Computed values

Crystal & Space group & Case & Method & Remark & Anisotropic component (A∥ − A_iso)/2 of the ⁹¹Zr hyperfine tensor [MHz] \\
\hline
monoclinic zirconium(IV) oxide & - & F–Cl defect pair (F(i)–Cl(O)), charge +1, spin 1/2, on the O site with 3 Zr at a mean 2.09 Å, about C1 symmetry, nucleus: Zr with 7 O at 2.06 to 2.26 Å, 2.26 Å from the atom with the most spin & r2SCAN on HSE06 geometries & this charge is never the stable one; the isotropic part lacks core polarization; in a test radical the isotropic part was over 25% off the all-electron value & 0.41 \\
HfZrO4 (hafnium zirconate) & Pc, #7 & Ga–Al defect pair (Ga(Hf)–Al(Hf)), polar orthorhombic phase, Hf and Zr in alternate (001) planes, charge -1, spin 1/2, about C1 symmetry, nucleus: Zr with 7 O at 2.05 to 2.34 Å, 3.5 Å from the atom with the most spin & hybrid DFT (HSE06) & this charge is never the stable one; the isotropic part lacks core polarization & -0.34 \\